Relaxed structures from a DFT study of Cl substituting for Al at the Σ3 (112)[1-10] symmetric tilt grain boundary in L12 Al3Sc

They can include metastable forms and reference structures, such as a clean host or a free molecule. Learned potentials proposed many of the starting structures, and made any amorphous part.

A bicrystal and its third vector (Al179ClSc60), relaxed in r2SCAN:
240
Lattice="11.5587 7.0782 -0.0045 -11.5587 7.0782 -0.0045 0 -0.0164 25.6355" pbc="T T T"
Sc 0 2.249 0.122
Sc 0.002 9.327 0.122
Al -7.165 4.614 0.361
Al -4.392 4.614 0.361
Al 4.396 4.616 0.355
Al 7.165 4.616 0.355
Al -1.481 4.701 0.421
Al 1.483 4.703 0.416
Al -1.481 11.781 0.412
Al 1.483 11.779 0.417
Sc -2.956 9.293 0.85
Sc -2.956 2.213 0.861
Sc 2.957 2.215 0.854
Al -5.778 9.204 0.862
Al 5.78 9.195 0.861
Sc 2.958 9.291 0.857
Al -10.17 7.025 1.829
Al -1.387 7.025 1.829
Al 1.39 7.026 1.826
Al 10.17 7.026 1.826
Al -7.184 6.947 1.866
Al -4.373 6.947 1.866
Al 4.377 6.945 1.863
Al 7.183 6.945 1.863
Al -2.898 4.573 2.749
Al 2.901 4.575 2.742
Al -2.899 11.653 2.738
Al 2.9 11.652 2.745
Sc -5.778 4.565 2.78
Sc 0 4.617 2.778
Sc 5.78 4.566 2.777
Sc 0.002 11.695 2.778
Al -1.424 2.224 3.413
Al 1.425 2.224 3.407
Al -1.423 9.302 3.402
Al 1.426 9.302 3.408
Al -7.224 9.283 3.465
Al -4.333 9.283 3.465
Al 4.336 9.283 3.47
Al 7.225 9.282 3.47
Al 0.001 6.986 4.349
Al 0.001 14.064 4.349
Sc -8.673 6.969 4.359
Al -5.778 6.965 4.358
Sc -2.884 6.969 4.359
Sc 2.884 6.969 4.353
Al 5.78 6.967 4.355
Sc 8.676 6.969 4.353
Al -7.225 4.613 5.23
Al -4.331 4.613 5.23
Al -1.445 4.622 5.223
Al 1.446 4.622 5.217
Al 4.334 4.613 5.222
Al 7.227 4.613 5.222
Al -1.445 11.701 5.212
Al 1.447 11.701 5.219
Al -2.881 2.255 5.989
Sc 0.001 2.259 5.976
Al 2.885 2.254 5.986
Sc -5.778 9.318 5.993
Al -2.883 9.332 5.981
Sc 0 9.337 5.976
Al 2.883 9.333 5.984
Sc 5.78 9.321 5.997
Al -10.115 6.968 6.872
Al -7.227 6.955 6.866
Al -4.33 6.955 6.866
Al -1.441 6.968 6.872
Al 1.439 6.97 6.862
Al 4.331 6.96 6.851
Al 7.229 6.96 6.851
Al 10.121 6.97 6.862
Al -5.778 4.598 7.747
Al 0.002 4.616 7.745
Sc 2.887 4.612 7.737
Al 5.78 4.598 7.744
Sc -2.886 11.691 7.732
Al 0 11.694 7.745
Sc -2.885 4.608 7.758
Sc 2.887 11.686 7.753
Al -1.425 2.244 8.482
Al 1.438 2.244 8.478
Al -7.224 9.308 8.47
Al -4.333 9.308 8.47
Al -1.436 9.322 8.473
Al 1.427 9.323 8.478
Al 4.329 9.302 8.469
Al 7.232 9.302 8.469
Sc 5.78 6.954 9.337
Al -8.657 6.954 9.384
Sc -5.778 6.954 9.355
Al -2.9 6.954 9.384
Sc -0.006 6.978 9.405
Al 2.896 6.96 9.366
Al 8.664 6.96 9.366
Sc 0.008 14.057 9.405
Al 1.492 4.686 10.343
Al -1.49 11.764 10.339
Al -7.205 4.626 10.418
Al -4.352 4.626 10.418
Al -1.485 4.686 10.376
Al 4.343 4.67 10.366
Al 7.217 4.67 10.366
Al 1.487 11.764 10.371
Sc -2.89 9.353 10.85
Sc -2.871 2.272 10.858
Sc 2.892 2.275 10.854
Al 5.78 9.316 10.896
Al -5.778 9.379 10.928
Sc 2.873 9.351 10.853
Al 0.012 2.341 10.952
Al -0.01 9.419 10.952
Al -7.204 6.862 11.905
Al -4.353 6.863 11.905
Al -9.993 7.012 11.93
Al -1.564 7.012 11.93
Al 1.561 7.02 11.911
Al 4.328 7.031 11.901
Al 7.232 7.031 11.901
Al 9.999 7.02 11.911
Sc 0.042 4.81 12.938
Sc -0.04 11.888 12.938
Al -1.471 2.352 13.237
Al 1.486 2.368 13.236
Al -7.241 9.222 13.166
Al -4.315 9.222 13.166
Al -1.485 9.446 13.231
Al 1.472 9.43 13.233
Al 4.385 9.558 13.169
Al 7.175 9.558 13.169
Sc 3.15 4.806 13.644
Sc -3.148 11.884 13.64
Cl 5.78 4.448 13.656
Sc -2.931 4.837 13.696
Al -5.778 4.903 13.732
Sc 2.933 11.915 13.692
Al -10.188 7.108 14.638
Al -1.369 7.108 14.638
Al 1.411 7.09 14.635
Al 10.15 7.09 14.635
Al -7.167 7.102 14.732
Al -4.39 7.102 14.732
Al 4.354 7.241 14.664
Al 7.206 7.241 14.664
Sc 0.008 2.434 15.604
Al -2.894 2.463 15.567
Al 2.911 2.487 15.576
Sc -0.006 9.512 15.604
Al 2.895 9.541 15.562
Sc -5.778 9.577 15.571
Al -2.91 9.566 15.571
Sc 5.78 9.564 15.605
Al -1.404 4.827 16.239
Al 1.432 4.831 16.226
Al -1.43 11.909 16.222
Al 1.406 11.905 16.235
Al -7.232 4.822 16.322
Al -4.325 4.822 16.322
Al 4.277 4.824 16.436
Al 7.283 4.824 16.436
Al -0.002 0.063 17.175
Al 0.004 7.141 17.175
Sc -8.678 7.154 17.184
Al -5.778 7.165 17.192
Sc -2.879 7.154 17.184
Sc 2.884 7.163 17.189
Al 5.78 7.15 17.163
Sc 8.676 7.163 17.189
Al -1.452 9.511 18.047
Al 1.446 9.503 18.048
Al -1.444 2.425 18.053
Al 1.454 2.433 18.051
Al -7.219 9.508 18.068
Al -4.338 9.508 18.068
Al 4.337 9.512 18.06
Al 7.223 9.512 18.06
Sc -5.778 4.811 18.843
Al -2.882 4.793 18.829
Sc -0.006 4.787 18.809
Al 2.876 4.791 18.834
Al -2.875 11.869 18.83
Sc 0.007 11.865 18.809
Al 2.884 11.871 18.824
Sc 5.78 4.81 18.869
Al -10.117 7.158 19.697
Al -7.232 7.17 19.693
Al -4.325 7.17 19.693
Al -1.44 7.158 19.697
Al 1.44 7.158 19.699
Al 4.328 7.178 19.695
Al 7.232 7.178 19.695
Al 10.12 7.158 19.699
Sc -2.891 2.439 20.597
Al 0 2.43 20.579
Sc 2.89 2.436 20.603
Al -5.778 9.532 20.588
Sc -2.889 9.514 20.598
Al 0.002 9.509 20.579
Sc 2.892 9.517 20.592
Al 5.78 9.533 20.584
Al -7.226 4.824 21.312
Al -4.33 4.824 21.312
Al -1.435 4.802 21.316
Al 1.426 4.797 21.317
Al 4.327 4.824 21.31
Al 7.233 4.824 21.31
Al -1.424 11.875 21.312
Al 1.437 11.88 21.311
Sc 0.001 0.065 22.237
Sc 0.001 7.144 22.237
Al -8.656 7.167 22.214
Sc -5.778 7.174 22.17
Al -2.901 7.167 22.214
Al 2.904 7.171 22.215
Sc 5.78 7.175 22.166
Al 8.657 7.171 22.215
Al -1.493 2.352 23.206
Al 1.493 2.352 23.207
Al -1.491 9.43 23.202
Al 1.495 9.43 23.202
Al -7.2 9.464 23.318
Al -4.357 9.464 23.318
Al 4.361 9.463 23.31
Al 7.2 9.463 23.31
Al -5.778 4.801 23.729
Sc -2.884 4.769 23.689
Sc 2.882 4.772 23.683
Al 5.78 4.808 23.729
Sc -2.88 11.85 23.679
Sc 2.885 11.847 23.684
Al 0 4.7 23.78
Al 0.002 11.778 23.78
Al -10 7.092 24.738
Al -7.209 7.136 24.741
Al -4.348 7.136 24.741
Al -1.557 7.092 24.738
Al 1.562 7.094 24.744
Al 4.353 7.141 24.743
Al 7.207 7.141 24.743
Al 9.998 7.094 24.744

A bicrystal and its third vector (Al89ClSc30), relaxed in r2SCAN:
120
Lattice="11.5587 0 0 0 7.0782 0.0022 0 0.0078 25.7077" pbc="T T T"
Sc 0 2.25 0.135
Al 4.394 4.618 0.364
Al 7.165 4.618 0.364
Al 1.483 4.703 0.424
Al 10.076 4.703 0.424
Al 5.78 2.13 0.875
Sc 2.958 2.218 0.861
Sc 8.601 2.218 0.861
Al 1.39 7.028 1.834
Al 10.169 7.028 1.834
Al 4.376 6.95 1.871
Al 7.183 6.95 1.871
Sc 0 4.62 2.788
Al 2.9 4.582 2.751
Sc 5.78 4.571 2.787
Al 8.659 4.582 2.751
Al 1.425 2.228 3.415
Al 10.135 2.228 3.415
Al 4.334 2.21 3.478
Al 7.226 2.21 3.478
Al 0 6.991 4.36
Sc 2.884 6.975 4.366
Al 5.78 6.97 4.364
Sc 8.675 6.975 4.366
Al 1.446 4.628 5.229
Al 4.331 4.618 5.233
Al 7.228 4.618 5.233
Al 10.113 4.628 5.229
Sc 5.78 2.246 6.007
Sc 0 2.265 5.99
Al 2.884 2.259 5.998
Al 8.675 2.259 5.998
Al 1.439 6.976 6.878
Al 4.33 6.965 6.867
Al 7.23 6.965 6.867
Al 10.12 6.976 6.878
Al 5.78 4.6 7.749
Al 0 4.624 7.764
Sc 2.882 4.616 7.752
Sc 8.677 4.617 7.753
Al 4.333 2.233 8.486
Al 7.227 2.233 8.486
Al 1.431 2.251 8.495
Al 10.128 2.251 8.495
Sc 5.78 6.95 9.356
Sc 0 6.988 9.429
Al 2.894 6.967 9.38
Al 8.665 6.967 9.38
Al 4.34 4.642 10.367
Al 7.219 4.642 10.367
Al 1.488 4.696 10.382
Al 10.071 4.696 10.382
Sc 2.88 2.278 10.873
Al 5.78 2.255 10.946
Sc 8.679 2.278 10.873
Al 0 2.354 10.977
Al 4.329 6.943 11.892
Al 7.231 6.943 11.892
Al 1.565 7.035 11.959
Al 9.995 7.036 11.959
Sc 0 4.842 12.988
Al 4.273 2.196 13.205
Al 7.286 2.196 13.205
Al 1.467 2.399 13.267
Al 10.092 2.399 13.267
Cl 5.78 4.321 13.613
Sc 3.11 4.83 13.704
Sc 8.449 4.83 13.704
Al 1.4 0.058 14.686
Al 10.159 0.059 14.686
Al 4.394 0.083 14.785
Al 7.165 0.083 14.785
Al 2.907 2.511 15.625
Sc 5.78 2.538 15.636
Al 8.652 2.511 15.625
Sc 0 2.483 15.653
Al 1.419 4.878 16.291
Al 10.141 4.878 16.291
Al 4.295 4.872 16.478
Al 7.264 4.872 16.478
Al 0 0.11 17.232
Sc 2.877 0.134 17.271
Al 5.78 0.13 17.258
Sc 8.682 0.134 17.271
Al 1.449 2.483 18.114
Al 4.341 2.483 18.14
Al 7.218 2.483 18.14
Al 10.11 2.483 18.114
Sc 0 4.838 18.881
Al 2.88 4.842 18.901
Al 8.679 4.842 18.901
Sc 5.78 4.865 18.941
Al 1.438 0.132 19.774
Al 10.121 0.132 19.774
Al 4.326 0.151 19.776
Al 7.233 0.151 19.776
Al 0 2.481 20.652
Sc 2.89 2.49 20.672
Al 5.78 2.505 20.665
Sc 8.669 2.49 20.672
Al 1.428 4.848 21.393
Al 10.131 4.848 21.393
Al 4.331 4.874 21.389
Al 7.228 4.874 21.389
Sc 5.78 0.149 22.247
Sc 0 0.117 22.314
Al 2.904 0.144 22.294
Al 8.656 0.144 22.294
Al 1.493 2.405 23.284
Al 10.067 2.405 23.284
Al 4.359 2.439 23.399
Al 7.2 2.439 23.399
Sc 2.884 4.822 23.763
Sc 8.676 4.822 23.763
Al 5.78 4.861 23.808
Al 0 4.752 23.857
Al 1.563 0.066 24.824
Al 4.35 0.11 24.824
Al 7.209 0.11 24.824
Al 9.996 0.066 24.824
